{"compound": "Al3Sc", "space_group": "No. 221", "system": "γ-line for a rigid shift of 1/6[11-2] on the (111) plane, between atomic planes 2.36 Å apart", "method": "LDA on r²SCAN geometries", "remark": "not checked against measurements", "unstable stacking fault energy γ_usf with relaxation only normal to the slip plane [mJ/m²]": 614, "generalized stacking fault energy (GSFE) at the end of the slip path, relaxed only normal to the fault plane [mJ/m²]": 568}
{"compound": "ZnTe", "space_group": "No. 216", "system": "γ-line for a rigid shift of 1/2[1-10] on the (111) plane, in the shuffle set, with 2×10²⁰ free holes per cm³", "method": "DFT-r2SCAN", "remark": "not checked against measurements", "unstable stacking fault energy γ_usf with in-plane relaxation also allowed [mJ/m²]": 681, "u_max/u_slip on the γ-line, relaxed both normal to the plane and sideways": 0.5}